Simulation summary

Task: estimate the PBEsol result for hexagonal Co5Fe in P-62m, hexagonal.
Answer: magnetic moment 1.70 μB per atom

Task: estimate the WC result for orthorhombic Ag3Ni5 in Cmmm, orthorhombic (cell parameters taken from Pd5Ag3).
Answer: magnetic moment 0.35 μB per atom

Task: estimate the r2SCAN+SOC result for Co2In3 in P-3m1.
Answer: magnetic moment 0.43 μB per atom

Q: What does PBEsol give for hexagonal Co2Si in P-62m, hexagonal (cell parameters taken from Pd2Si)?
A: The magnetic moment is 0.67 μB per atom.